Simulation summary

| Crystal | Symmetry | Case | Functional | Remark | Result |
|---|---|---|---|---|---|
| diamond cubic Si | Fd-3m | substitutional Bi dopant next to the F interstitial, ground-state configuration in each charge state | r2SCAN | the pair may not be bound | lowest principal value of the elastic dipole (positive if it expands the crystal) (charge +2, Fermi level at the valence band top) 13.9 eV; middle principal value of the elastic dipole (positive if it expands the crystal) (charge +2, Fermi level at the valence band top) 13.9 eV; highest principal value of the elastic dipole (positive if it expands the crystal) (charge +2, Fermi level at the valence band top) 25.6 eV |
| hexagonal GaN | - | N-site S next to the H interstitial, ground-state configuration in each charge state | HSE06 | not checked against measurements | lowest principal value of the elastic dipole (positive if it expands the crystal) (charge 0) 19.1 eV; middle principal value of the elastic dipole (positive if it expands the crystal) (charge 0) 19.5 eV; highest principal value of the elastic dipole (positive if it expands the crystal) (charge 0) 21.8 eV |
| 3C-SiC | F-43m | O on C's site next to a vacancy of Si, in its lowest form at each charge | r2SCAN | the spin is unsure; not checked against measurements | lowest principal value of the elastic dipole (positive if it expands the crystal) (charge 0) -4.8 eV; middle principal value of the elastic dipole (positive if it expands the crystal) (charge 0) -4.8 eV; highest principal value of the elastic dipole (positive if it expands the crystal) (charge 0) 5.1 eV |
| zinc-blende GaP | F-43m | Ga-site Si next to a Ga monovacancy, ground-state configuration in each charge state | DD-r2SCAN | the spin is unsure; not checked against measurements | lowest principal value of the elastic dipole (positive if it expands the crystal) (charge 0) -9.5 eV; middle principal value of the elastic dipole (positive if it expands the crystal) (charge 0) -8.9 eV; highest principal value of the elastic dipole (positive if it expands the crystal) (charge 0) -2.3 eV |
| monoclinic ZrO2 | P21/c | Ti on Zr's site next to interstitial O, in its lowest form at each charge | r2SCAN | not checked against measurements | lowest principal value of the elastic dipole (positive if it expands the crystal) (charge -2, Fermi level at the valence band top) -6.7 eV; middle principal value of the elastic dipole (positive if it expands the crystal) (charge -2, Fermi level at the valence band top) -3.4 eV; highest principal value of the elastic dipole (positive if it expands the crystal) (charge -2, Fermi level at the valence band top) 3.1 eV |
| zinc-blende InP | F-43m | In-site Mg next to In-site Si, ground-state configuration in each charge state | r2SCAN | - | lowest principal value of the elastic dipole (positive if it expands the crystal) (charge 0) -8.9 eV; middle principal value of the elastic dipole (positive if it expands the crystal) (charge 0) -8.6 eV; highest principal value of the elastic dipole (positive if it expands the crystal) (charge 0) -8.0 eV |
| HfSiO4 | I41/amd | Al on Si's site next to interstitial H, in its lowest form at each charge | HSE06 | the supercell may bias an open shell's anisotropy; not checked against measurements | lowest principal value of the elastic dipole (positive if it expands the crystal) (charge +1, Fermi level at the valence band top) 6.6 eV; middle principal value of the elastic dipole (positive if it expands the crystal) (charge +1, Fermi level at the valence band top) 7.6 eV; highest principal value of the elastic dipole (positive if it expands the crystal) (charge +1, Fermi level at the valence band top) 14.3 eV |
| MgO | Fm-3m | O-site N next to O-site N, ground-state configuration in each charge state | DD-r2SCAN | the supercell may bias an open shell's anisotropy; not checked against measurements | lowest principal value of the elastic dipole (positive if it expands the crystal) (charge -1, Fermi level at the valence band top) 2.8 eV; middle principal value of the elastic dipole (positive if it expands the crystal) (charge -1, Fermi level at the valence band top) 9.3 eV; highest principal value of the elastic dipole (positive if it expands the crystal) (charge -1, Fermi level at the valence band top) 12.0 eV |
| zinc-blende GaAs | - | As-site S next to As-site Si, ground-state configuration in each charge state | r2SCAN | - | lowest principal value of the elastic dipole (positive if it expands the crystal) (charge 0) -1.9 eV; middle principal value of the elastic dipole (positive if it expands the crystal) (charge 0) -1.8 eV; highest principal value of the elastic dipole (positive if it expands the crystal) (charge 0) -1.4 eV |
| wurtzite AlN | - | Al-site B next to Al-site Hf, ground-state configuration in each charge state | DD-r2SCAN | not checked against measurements | lowest principal value of the elastic dipole (positive if it expands the crystal) (charge +1, Fermi level at the valence band top) -5.7 eV; middle principal value of the elastic dipole (positive if it expands the crystal) (charge +1, Fermi level at the valence band top) -3.8 eV; highest principal value of the elastic dipole (positive if it expands the crystal) (charge +1, Fermi level at the valence band top) -0.6 eV |
| hexagonal GeO$_{2}$ | - | Ge-site Al next to O-site N, ground-state configuration in each charge state | HSE06 | the supercell may bias an open shell's anisotropy; depends on the cell's size; not checked against measurements | lowest principal value of the elastic dipole (positive if it expands the crystal) (charge +1, Fermi level at the valence band top) -16.6 eV; middle principal value of the elastic dipole (positive if it expands the crystal) (charge +1, Fermi level at the valence band top) 3.9 eV; highest principal value of the elastic dipole (positive if it expands the crystal) (charge +1, Fermi level at the valence band top) 5.9 eV |
| monoclinic HfO$_{2}$ | P2$_{1}$/c | Hf-site Ba next to Hf-site Nb, ground-state configuration in each charge state | DD-r2SCAN | the pair may not be bound; the supercell may bias an open shell's anisotropy; not checked against measurements | lowest principal value of the elastic dipole (positive if it expands the crystal) (charge -3, Fermi level at the valence band top) 19.2 eV; middle principal value of the elastic dipole (positive if it expands the crystal) (charge -3, Fermi level at the valence band top) 28.6 eV; highest principal value of the elastic dipole (positive if it expands the crystal) (charge -3, Fermi level at the valence band top) 42.3 eV |
| alpha-quartz SiO2 | P3221 | Zr on Si's site next to interstitial Li, in its lowest form at each charge | HSE06 | the supercell may bias an open shell's anisotropy; not checked against measurements | lowest principal value of the elastic dipole (positive if it expands the crystal) (charge 0) 2.1 eV; middle principal value of the elastic dipole (positive if it expands the crystal) (charge 0) 6.6 eV; highest principal value of the elastic dipole (positive if it expands the crystal) (charge 0) 19.1 eV |
| beta-Si$_{3}$N$_{4}$ | P6$_{3}$/m | Si-site Ge next to Si-site Hf, ground-state configuration in each charge state | DD-r2SCAN | not checked against measurements | lowest principal value of the elastic dipole (positive if it expands the crystal) (charge -2, Fermi level at the valence band top) 9.6 eV; middle principal value of the elastic dipole (positive if it expands the crystal) (charge -2, Fermi level at the valence band top) 26.7 eV; highest principal value of the elastic dipole (positive if it expands the crystal) (charge -2, Fermi level at the valence band top) 43.4 eV |
| zinc-blende ZnS | F-43m | Ag on Zn's site next to Cl on S's site, in its lowest form at each charge | DD-r2SCAN | not checked against measurements | lowest principal value of the elastic dipole (positive if it expands the crystal) (charge +1, Fermi level at the valence band top) 3.3 eV; middle principal value of the elastic dipole (positive if it expands the crystal) (charge +1, Fermi level at the valence band top) 7.7 eV; highest principal value of the elastic dipole (positive if it expands the crystal) (charge +1, Fermi level at the valence band top) 9.5 eV |
| monoclinic Ga$_{2}$O$_{3}$ | - | Ga-site Mg next to Ga-site Zn, ground-state configuration in each charge state | DD-r2SCAN | the spin is unsure; the supercell may bias an open shell's anisotropy; not checked against measurements | lowest principal value of the elastic dipole (positive if it expands the crystal) (charge 0) 6.3 eV; middle principal value of the elastic dipole (positive if it expands the crystal) (charge 0) 9.6 eV; highest principal value of the elastic dipole (positive if it expands the crystal) (charge 0) 13.0 eV |
| rutile SnO$_{2}$ | - | Sn-site Ir, ground-state configuration in each charge state | DD-r2SCAN | the supercell may bias an open shell's anisotropy; not checked against measurements | lowest principal value of the elastic dipole (positive if it expands the crystal) (charge +1, Fermi level at the valence band top) -9.1 eV; middle principal value of the elastic dipole (positive if it expands the crystal) (charge +1, Fermi level at the valence band top) -6.1 eV; highest principal value of the elastic dipole (positive if it expands the crystal) (charge +1, Fermi level at the valence band top) -4.8 eV |
| CuAu-I ordered In$_{0.5}$Ga$_{0.5}$As | P-4m2 | Ga-site Pd, ordered alloy, ground-state structure in each charge state | DD-r2SCAN | the spin is unsure; not checked against measurements | lowest principal value of the elastic dipole (positive if it expands the crystal) (charge +1, Fermi level at the valence band top) -5.9 eV; middle principal value of the elastic dipole (positive if it expands the crystal) (charge +1, Fermi level at the valence band top) -4.9 eV; highest principal value of the elastic dipole (positive if it expands the crystal) (charge +1, Fermi level at the valence band top) 8.3 eV |
| diamond (C) | - | S-vacancy complex, ground-state configuration in each charge state | DD-r2SCAN | - | lowest principal value of the elastic dipole (positive if it expands the crystal) (charge 0) -29.9 eV; middle principal value of the elastic dipole (positive if it expands the crystal) (charge 0) 19.6 eV; highest principal value of the elastic dipole (positive if it expands the crystal) (charge 0) 19.6 eV |
| ordered Hf$_{0.5}$Zr$_{0.5}$O$_{2}$ | Pc | Hf-site Si next to Hf-site Ta, ordered alloy, ground-state structure in each charge state | DD-r2SCAN | not checked against measurements | lowest principal value of the elastic dipole (positive if it expands the crystal) (charge -1, Fermi level at the valence band top) -5.8 eV; middle principal value of the elastic dipole (positive if it expands the crystal) (charge -1, Fermi level at the valence band top) 7.4 eV; highest principal value of the elastic dipole (positive if it expands the crystal) (charge -1, Fermi level at the valence band top) 8.4 eV |
| zircon (ZrSiO$_{4}$) | - | O-site F next to a Si monovacancy, ground-state configuration in each charge state | DD-r2SCAN | the supercell may bias an open shell's anisotropy; not checked against measurements | lowest principal value of the elastic dipole (positive if it expands the crystal) (charge 0) -0.1 eV; middle principal value of the elastic dipole (positive if it expands the crystal) (charge 0) 3.7 eV; highest principal value of the elastic dipole (positive if it expands the crystal) (charge 0) 8.0 eV |
| corundum (Al$_{2}$O$_{3}$) | - | Al-site La next to a native O interstitial, ground-state configuration in each charge state | r2SCAN | the supercell may bias an open shell's anisotropy; not checked against measurements | lowest principal value of the elastic dipole (positive if it expands the crystal) (charge +1, Fermi level at the valence band top) 35.5 eV; middle principal value of the elastic dipole (positive if it expands the crystal) (charge +1, Fermi level at the valence band top) 42.1 eV; highest principal value of the elastic dipole (positive if it expands the crystal) (charge +1, Fermi level at the valence band top) 53.7 eV |
| wurtzite ZnO | P63mc | interstitial S, in the lowest form on its migration path | PBEsol | a rival form or path lies close; not checked against measurements | lowest principal value of the elastic dipole (positive if it expands the crystal) (charge +2, Fermi level at the valence band top) 22.0 eV; middle principal value of the elastic dipole (positive if it expands the crystal) (charge +2, Fermi level at the valence band top) 25.2 eV; highest principal value of the elastic dipole (positive if it expands the crystal) (charge +2, Fermi level at the valence band top) 29.5 eV |
| BN | F-43m | Mg on B's site next to a vacancy of N, in its lowest form at each charge | r2SCAN | not checked against measurements | lowest principal value of the elastic dipole (positive if it expands the crystal) (charge 0) 11.1 eV; middle principal value of the elastic dipole (positive if it expands the crystal) (charge 0) 15.9 eV; highest principal value of the elastic dipole (positive if it expands the crystal) (charge 0) 15.9 eV |